Calculated properties

Formula  System  Method  Cell volume normalised by the number of cation sites [Å³]
sphalerite-structure GaN:(Mg,Ge) with 12.5 at.% Mg and 12.5 at.% Ge relative to all cations  stress-free, one quasi-random Ga36Mg6Ge6N48 cell  r²SCAN+rVV10  22.84